Computed values

compound, space group, case, functional, specific surface energy [J m⁻²]
ordered In0.5Ga0.5Sb(010), Cm, 8.6 Å slab, PET-OMat-S (machine-learned potential), 0.3